First-principles data

Task: estimate the HSE06 result for BeMg3N2O (No. 123).
Answer: length of lattice vector a 3.073 Å, c 7.554 Å, mass per unit volume 2.933 g/cm^3 and mean nearest-neighbour (NN) spacing 1.825 Å